Zn₄AuPt₃ (P4/mmm) / r²SCAN / rigidity modulus 54.2 GPa / E-modulus 147 GPa / transverse contraction ratio 0.36 / mass density 14.9 g/cm3 / inverse volume compressibility 174 GPa / universal anisotropy factor AU 0.47
CuNi2Se4 (Fd-3m) / r²SCAN / bare conduction-electron plasma energy Ep 2.95 eV / lowest bulk plasmon energy 19.75 eV / LSPR quality factor −ε′/ε″ (λ = 633 nm) 0.07 / solar absorptance at zero transmittance 45 % / daylight transmittance of a 10 nm film 31 % / mean ε2 over 800–2500 nm (interband only, no Drude term) 27
Al₂La₃Ca (Pmc2₁) / r²SCAN / ΔEf -0.30 eV/atom
BaIn2 (Imma) / r²SCAN / ε2^inter(0.5 eV) 28 / ε2^inter(0.75 eV) 23 / ε2^inter(1 eV) 21 / ε2^inter(1.25 eV) 28 / ε2^inter(1.5 eV) 27 / ε2^inter(2 eV) 30
Ni₆Y₂SiB (R3̄m) / r²SCAN / optical dielectric constant (real part, 633 nm) -6.8 / ε2 at 633 nm 14
NbTa₈ (I4/mmm) / r²SCAN / Fermi-level density of states g(EF) in the presence of SOC 1.32 per eV per atom / cohesive energy with SOC 7.39 eV/atom
Zn₄La₃Ge₄ (Immm) / r²SCAN / ΔEf -0.69 eV/atom
SnCoZr (P6̄2m) / r²SCAN / number of 4d electrons per zirconium atom in filled states 3.2 / DOS-weighted average of E − EF over occupied Zr 4d states -2.34 eV / number of 3d electrons per cobalt atom in filled states 7.9 / DOS-weighted average of E − EF over occupied Co 3d states -1.99 eV / number of 5s electrons per tin atom in filled states 1.3 / DOS-weighted average of E − EF over occupied Sn 5s states -8.35 eV
VSnCaF₆ (P3̄1c) / r²SCAN+U / VBM offset between the two spin channels 2.37 eV / opposite-spin conduction band edge above the CBM 0.10 eV
Sr9Bi3N2 (P-3m1) / r²SCAN+rVV10 / bare conduction-electron plasma energy Ep 2.09 eV / minimum unscreened plasma energy over polarizations 2.02 eV / lowest bulk plasmon energy 9.94 eV / solar absorptance at zero transmittance 69 % / daylight transmittance of a 10 nm film 66 % / hyperbolic spectral bandwidth Δ(ħω) 0.00 eV
FeMn₃ (Cmcm) / r²SCAN / Mn 3d contribution to N(EF) in states per eV per Mn atom 0.38 / Fe 3d contribution to N(EF) in states per eV per Fe atom 0.81
RhNbTi₂ (P4/mmm) / r²SCAN / resistivity × MFP, worst axis 15.5 ×10⁻¹⁶ Ω m²